Computed values

## ordered Mg0.5Cd0.5S0.5Se0.5 in Pmm2, no. 25, ε_biax = -0.8% in the (010) plane
HSE06 results
calculated band gap: 2.61 eV